Computed values

At the r2SCAN+rVV10 with HSE06 band edges level, Br on S's site in stibnite Sb2S3 in Pnma (on the 4c site with 3 Sb neighbours at a mean 2.75 Å) (remark: this method missed its lab check) shows a (+/−) CTL above the VBM of 1.44 eV and a (+/−) CTL below the CBM of 0.39 eV.
At the r2SCAN level, an extra O atom in amorphous Ta36Si14N50 (in one cell, at the most stable site, with nearby atoms Ta 2.09, Ta 2.23, Ta 2.26, Ta 2.42 Å away) (remark: a most stable site has a host atom moved to another place, and a lower one may have been missed; a learned potential made the glass) shows a net Bader charge of the oxygen atom of -1.32 e, a partial atomic volume Ω_O (rough estimate) of 1.4 Å³ and a max. displacement u_max of the host atoms (reached by N) of 2.59 Å.